Calculated properties

| formula | system | theory | remark | result |
|---|---|---|---|---|
| Ru(0001) with a quarter monolayer of atomic oxygen adsorbed at hcp hollows in a (2×2) arrangement | Si atom (bonded to 3 H and N, and to Ru of the surface) of intact adsorbed SiH3(NiPr2), adsorbed at an areal density of 0.99/nm² | r2SCAN ΔSCF on r2SCAN+rVV10 geometries | its lab check passed, but had no case like this; at best metastable, as a reacted form is lower | Si 2p3/2 binding energy (referenced to the Fermi level, calibrated to one measured line) 100.53 eV |
| step from cyclo[CCCH$_2$CH$_2$CCCH$_2$CH]* and O* (initial state) to cyclo[CCCH$_2$CHCCCHCH$_2$]* and OH* (final state) on the Ir(211) facet | - | r2SCAN+rVV10//rev-vdW-DF2 | not checked against measurements | ΔE of reaction with adsorbates at infinite separation 0.03 eV |
| the reaction CH3C(O)NCH* → CH3C(O)N* + CH* on Ni(111) | - | optB88-vdW//rev-vdW-DF2 | the same calculation in rev-vdW-DF2 missed its lab check | E$_a$ from the adsorbed reactant 0.96 eV |
| HfO$_2$:Ce in the polar orthorhombic phase at 12.5% cation substitution, the dopants filling adjacent (100) cation planes in turn | zero stress, Hf$_{28}$Ce$_4$O$_{64}$ supercell, homogeneous switching via Pbcm with O atoms crossing the cation planes | PBEsol | the same calculation in r2SCAN+rVV10 missed its lab check; real films switch at far lower fields | ideal coercive field from the steepest point of the switching energy profile, forward 16.1 MV/cm; homogeneous-switching coercive field from the path's steepest slope, backward 16.1 MV/cm |